r2SCAN+D3(BJ) gives a neutral arsenic vacancy defect in monoclinic AsITe [#12] (calculated in a cell of 36 atoms) an avg. 1NN radial relaxation around the defect (+ outward, − inward) of -0.121 Å and a maximum host-atom displacement of 0.708 Å.
r2SCAN gives a neutral oxygen monovacancy (V(O)) (next to 1 Nb and 1 W) in trigonal niobium tungsten iridium oxide (NbWIrO9) [P3] (36-atom cell) an avg. 1NN radial relaxation around the defect (+ outward, − inward) of 0.262 Å and a maximum host-atom displacement of 0.280 Å.
r2SCAN gives a neutral Ba vacancy in double perovskite Ba2CdWO6 [Fm-3m] (30-atom cell) an avg. 1NN radial relaxation around the defect (+ outward, − inward) of 0.082 Å and a maximum host-atom displacement of 0.134 Å.
r2SCAN predicts that a neutral indium-on-yttrium antisite defect (next to 2 In and 4 Se) in tetragonal InSe<sub>4</sub>Y<sub>5</sub> [#87] (calculated in a cell of 30 atoms) has an avg. 1NN radial relaxation around the defect (+ outward, − inward) of 0.061 Å and a maximum host-atom displacement of 0.167 Å.
r2SCAN gives a neutral nitrogen vacancy defect (next to 3 Ga, 1 In and 2 Sc) in monoclinic GaInN<sub>3</sub>Sc [#12] (calculated in a cell of 24 atoms) an avg. 1NN radial relaxation around the defect (+ outward, − inward) of 0.005 Å and a maximum host-atom displacement of 0.314 Å.
r2SCAN gives a neutral Sn-on-In antisite (site 3 of 4) in In9Sn2Bi [P4/mmm] (24-atom cell) an avg. 1NN radial relaxation around the defect (+ outward, − inward) of -0.006 Å and a maximum host-atom displacement of 0.031 Å.
r2SCAN predicts that a neutral Pt vacancy in Ba2Pt6BSb [R-3m] (30-atom cell) has an avg. 1NN radial relaxation around the defect (+ outward, − inward) of 0.003 Å and a maximum host-atom displacement of 0.359 Å.
r2SCAN gives a neutral germanium vacancy defect (8-fold site) in tetragonal BaGe<sub>3</sub>Mg<sub>4</sub> [#123] (calculated in a cell of 32 atoms) an avg. 1NN radial relaxation around the defect (+ outward, − inward) of -0.040 Å and a maximum host-atom displacement of 0.040 Å.
r2SCAN predicts that a neutral Ta vacancy (next to 1 Ti and 7 W) in TiTa6W5 [Immm] (24-atom cell) has an avg. 1NN radial relaxation around the defect (+ outward, − inward) of -0.097 Å and a maximum host-atom displacement of 0.395 Å.
r2SCAN gives a neutral Ti-on-V antisite in SrTiVO5 [C2/c] (32-atom cell) an avg. 1NN radial relaxation around the defect (+ outward, − inward) of 0.036 Å and a maximum host-atom displacement of 0.067 Å.
r2SCAN gives a neutral palladium-on-silicon antisite defect in orthorhombic Ge<sub>2</sub>Ni<sub>2</sub>Pd<sub>4</sub>Si [#38] (calculated in a cell of 36 atoms) an avg. 1NN radial relaxation around the defect (+ outward, − inward) of 0.150 Å and a maximum host-atom displacement of 0.557 Å.
r2SCAN predicts that a neutral tellurium-on-selenium antisite defect (site 3 of 3) in triclinic GaInSe<sub>3</sub>TeZn [#1] (calculated in a cell of 35 atoms) has an avg. 1NN radial relaxation around the defect (+ outward, − inward) of 0.102 Å and a maximum host-atom displacement of 0.131 Å.
r2SCAN gives a neutral niobium vacancy defect in orthorhombic NbSbZr [#62] (calculated in a cell of 24 atoms) an avg. 1NN radial relaxation around the defect (+ outward, − inward) of -0.083 Å and a maximum host-atom displacement of 0.150 Å.
r2SCAN predicts that a neutral Sn vacancy in PbSn2SSe2 [I4/mmm] (30-atom cell) has an avg. 1NN radial relaxation around the defect (+ outward, − inward) of 0.107 Å.
r2SCAN gives a neutral oxygen vacancy defect (next to 1 Al and 2 Ta) in monoclinic AlO<sub>8</sub>ScTa<sub>2</sub> [#10] (calculated in a cell of 24 atoms) an avg. 1NN radial relaxation around the defect (+ outward, − inward) of 0.024 Å and a maximum host-atom displacement of 0.253 Å.
r2SCAN predicts that a neutral boron vacancy defect in hexagonal B<sub>4</sub>YZr [#191] (calculated in a cell of 24 atoms) has an avg. 1NN radial relaxation around the defect (+ outward, − inward) of 0.192 Å and a maximum host-atom displacement of 0.192 Å.
r2SCAN gives a neutral fluorine vacancy defect in cubic CuF<sub>3</sub> (copper(III) fluoride) [#204] (calculated in a cell of 32 atoms) an avg. 1NN radial relaxation around the defect (+ outward, − inward) of 0.031 Å and a maximum host-atom displacement of 0.145 Å.
r2SCAN predicts that a neutral Nb vacancy (site 1 of 5) in Nb5MoC3N3 [P3m1] (48-atom cell) has an avg. 1NN radial relaxation around the defect (+ outward, − inward) of 0.060 Å and a maximum host-atom displacement of 0.107 Å.
r2SCAN predicts that a neutral Hg vacancy in HgSb2 [P-3m1] (27-atom cell) has an avg. 1NN radial relaxation around the defect (+ outward, − inward) of 0.036 Å and a maximum host-atom displacement of 0.038 Å.
r2SCAN predicts that a neutral Y vacancy in LaYSbTe [R3m] (28-atom cell) has an avg. 1NN radial relaxation around the defect (+ outward, − inward) of 0.032 Å and a maximum host-atom displacement of 0.053 Å.
r2SCAN gives a neutral indium vacancy defect (site 2 of 2) in tetragonal Ag<sub>15</sub>BiIn<sub>4</sub> [#123] (calculated in a cell of 40 atoms) an avg. 1NN radial relaxation around the defect (+ outward, − inward) of -0.060 Å and a maximum host-atom displacement of 0.114 Å.
PBEsol gives a neutral aluminum vacancy defect (site 2 of 3) in orthorhombic Al<sub>2</sub>Co<sub>3</sub>Ti [#65] (calculated in a cell of 36 atoms) an avg. 1NN radial relaxation around the defect (+ outward, − inward) of 0.007 Å and a maximum host-atom displacement of 0.044 Å.
r2SCAN predicts that a neutral oxygen vacancy defect (next to 2 Ru) in trigonal Ba<sub>3</sub>BiO<sub>9</sub>Ru<sub>2</sub> [#164] (calculated in a cell of 30 atoms) has an avg. 1NN radial relaxation around the defect (+ outward, − inward) of 0.080 Å and a maximum host-atom displacement of 0.245 Å.
r2SCAN gives a neutral antimony-on-indium antisite defect (site 7 of 8) in monoclinic AsIn<sub>4</sub>P<sub>2</sub>Sb [#6] (calculated in a cell of 32 atoms) an avg. 1NN radial relaxation around the defect (+ outward, − inward) of 0.107 Å and a maximum host-atom displacement of 0.117 Å.